an independent-particle absorption spectrum (r2SCAN, shifted to HSE06's gap) gives Al3LuO6 (#146) an electronic permittivity by independent particles of 3.31, a long-wave birefringence by independent particles of 0.032, a long-wave refractive index by independent particles of 1.82, a birefringence at 589 nm, if that lies below the direct gap of 0.033, a refractive index at 589 nm, if that lies below the direct gap of 1.84 and a spread of the onset of absorption between polarisations of 0.13 eV.

r2SCAN with independent particles and r2SCAN's gap predicts that AlBaSiH (#156) has an electronic permittivity by independent particles of 12.41 and a spread of the onset of absorption between polarisations of 0.00 eV.

r2SCAN with independent particles and HSE06's gap predicts that KAg2PS4 (I-42m) (gap: HSE06, wavelength: 589, thickness: 500) has an electronic permittivity by independent particles of 5.28.

r2SCAN+rVV10 with independent particles and HSE06's gap gives AlPSe4 (I222) an electronic permittivity by independent particles of 5.38, a spread of the onset of absorption between polarisations of 0.36 eV, a limiting solar efficiency of a film 500 nm thick of 5.8 % and an absorption coefficient at 589 nm of 0.00 per μm.

an independent-particle absorption spectrum (r2SCAN, shifted to HSE06's gap) predicts that KNaAu2H6 (I-4m2) has an electronic permittivity by independent particles of 8.27, a long-wave birefringence by independent particles of 0.726, a long-wave refractive index by independent particles of 2.88, a spread of the onset of absorption between polarisations of 0.75 eV and a computed height of the onset of absorption above the band gap of 0.05 eV.

r2SCAN+rVV10 with independent particles and HSE06's gap gives Sn2OF2 (#12) an electronic permittivity by independent particles of 4.48, a Abbe number of 11.1, a spread of the onset of absorption between polarisations of 0.48 eV, a limiting solar efficiency of a film 500 nm thick of 2.3 % and an absorption coefficient at 589 nm of 0.00 per μm.

r2SCAN+rVV10 with independent particles and HSE06's gap gives NbBa2KS4F2 (#2) an electronic permittivity by independent particles of 4.18, a Abbe number of 12.0, a spread of the onset of absorption between polarisations of 0.29 eV, a limiting solar efficiency of a film 500 nm thick of 1.4 % and an absorption coefficient at 589 nm of 0.00 per μm.

r2SCAN+rVV10 with independent particles and r2SCAN+rVV10's gap gives InSCl (R3m) an electronic permittivity by independent particles of 5.03, a Abbe number of 11.9 and a spread of the onset of absorption between polarisations of 0.23 eV.

r2SCAN+rVV10 with independent particles and r2SCAN+rVV10's gap gives BiSeBr (#31) an electronic permittivity by independent particles of 9.87 and a spread of the onset of absorption between polarisations of 0.28 eV.

an independent-particle absorption spectrum (r2SCAN+D4, shifted to HSE06's gap) predicts that Ge2AsS2 (#12) has an electronic permittivity by independent particles of 7.55, a long-wave birefringence by independent particles of 0.247, a long-wave refractive index by independent particles of 2.75 and a computed height of the onset of absorption above the band gap of 0.71 eV.

an independent-particle absorption spectrum (r2SCAN, shifted to HSE06's gap) gives Au5Na3K2H15 (#139) an electronic permittivity by independent particles of 10.03, a long-wave birefringence by independent particles of 1.018, a long-wave refractive index by independent particles of 3.17, a spread of the onset of absorption between polarisations of 0.86 eV and a computed height of the onset of absorption above the band gap of 0.07 eV.

r2SCAN with independent particles and HSE06's gap gives Ti2HgSrO6 (#146) an electronic permittivity by independent particles of 5.71, a Abbe number of 14.8, a spread of the onset of absorption between polarisations of 0.07 eV, a limiting solar efficiency of a film 500 nm thick of 2.0 % and an absorption coefficient at 589 nm of 0.00 per μm.

r2SCAN with independent particles and HSE06's gap predicts that NbCa3LiN4 (#2) has an electronic permittivity by independent particles of 5.32, a Abbe number of 12.9, a spread of the onset of absorption between polarisations of 0.16 eV, a limiting solar efficiency of a film 500 nm thick of 2.0 % and an absorption coefficient at 589 nm of 0.00 per μm.

r2SCAN+rVV10 with independent particles and HSE06's gap gives Tc4O11F6 (#2) an electronic permittivity by independent particles of 5.15, a Abbe number of 11.0, a spread of the onset of absorption between polarisations of 0.19 eV, a limiting solar efficiency of a film 500 nm thick of 2.9 % and an absorption coefficient at 589 nm of 0.00 per μm.

r2SCAN+rVV10 with independent particles and HSE06's gap predicts that SbOF3 (#2) has an electronic permittivity by independent particles of 2.62, a Abbe number of 47.9, a spread of the onset of absorption between polarisations of 0.58 eV and an absorption coefficient at 589 nm of 0.00 per μm.

r2SCAN+rVV10 with independent particles and HSE06's gap predicts that Sn3SiS2F6 (#157) has an electronic permittivity by independent particles of 5.47, a spread of the onset of absorption between polarisations of 0.12 eV, a limiting solar efficiency of a film 500 nm thick of 11.7 % and an absorption coefficient at 589 nm of 0.00 per μm.

r2SCAN+rVV10 with independent particles and HSE06's gap predicts that Ga2InSe3 (#63) has an electronic permittivity by independent particles of 7.31, a spread of the onset of absorption between polarisations of 1.19 eV, a limiting solar efficiency of a film 500 nm thick of 23.5 % and an absorption coefficient at 589 nm of 1.61 per μm.

r2SCAN with independent particles and HSE06's gap predicts that Mo2Hg2O7 (#2) has an electronic permittivity by independent particles of 5.79, a spread of the onset of absorption between polarisations of 0.50 eV, a limiting solar efficiency of a film 500 nm thick of 4.6 % and an absorption coefficient at 589 nm of 0.00 per μm.

an independent-particle absorption spectrum (r2SCAN+D4, shifted to HSE06's gap) gives ThTe2Br2 (#2) an electronic permittivity by independent particles of 5.78, a long-wave birefringence by independent particles of 0.383, a long-wave refractive index by independent particles of 2.40 and a computed height of the onset of absorption above the band gap of 0.11 eV.

r2SCAN+rVV10 with independent particles and HSE06's gap predicts that Sn2SiSF6 (#1) has an electronic permittivity by independent particles of 3.74, a Abbe number of 13.5, a spread of the onset of absorption between polarisations of 0.09 eV, a limiting solar efficiency of a film 500 nm thick of 0.7 % and an absorption coefficient at 589 nm of 0.00 per μm.

r2SCAN with independent particles and r2SCAN's gap predicts that CaN6 (#68) (gap: own, wavelength: 589, thickness: 500) has an electronic permittivity by independent particles of 3.95.

r2SCAN with independent particles and HSE06's gap gives SrTe (P63/mmc) an electronic permittivity by independent particles of 5.27, a Abbe number of 10.3, a spread of the onset of absorption between polarisations of 0.04 eV, a limiting solar efficiency of a film 500 nm thick of 2.7 % and an absorption coefficient at 589 nm of 0.00 per μm.

an independent-particle absorption spectrum (r2SCAN+rVV10, shifted to HSE06's gap) gives HgAg2F4 (#96) an electronic permittivity by independent particles of 3.71, a long-wave birefringence by independent particles of 0.042, a long-wave refractive index by independent particles of 1.93, a spread of the onset of absorption between polarisations of 0.10 eV and a computed height of the onset of absorption above the band gap of 0.55 eV.

r2SCAN+rVV10 with independent particles and HSE06's gap gives AgCsO2 (#63) an electronic permittivity by independent particles of 3.93, a Abbe number of 11.5, a spread of the onset of absorption between polarisations of 0.20 eV, a limiting solar efficiency of a film 500 nm thick of 2.8 % and an absorption coefficient at 589 nm of 0.00 per μm.